{"formula": "InGeTe", "sg": "R3̄m, no. 166", "xc": "r2SCAN+rVV10", "volume per atom [Å3/atom]": 31.2}
{"formula": "FeMo₇S₁₆", "sg": "P6̄m2, no. 187", "xc": "r2SCAN+rVV10", "volume per atom [Å3/atom]": 18.0}
{"formula": "CaHg₂Bi", "sg": "I4/mmm, no. 139", "xc": "r2SCAN+rVV10", "volume per atom [Å3/atom]": 26.1}
{"formula": "Sc₁₁Ga₂₀WO₄₈", "sg": "F222, no. 22", "xc": "DFT-r2SCAN", "volume per atom [Å3/atom]": 10.6}